- ordered MoS$_{1.5}$Se$_{0.5}$, nanosheet, isotropic in-plane strain of +2.4%: PBEsol energy relative to the unstrained cell 16.04 meV/atom, mean in-plane stress, positive in tension 3.648 N/m
- Sr3HfTiO7 (space group I4mm), -0.75% uniaxial strain along [001]: MACE-MPA-0 (machine-learned potential) energy relative to the unstrained cell 0.527 meV/atom, uniaxial stress, positive in tension -1.601 GPa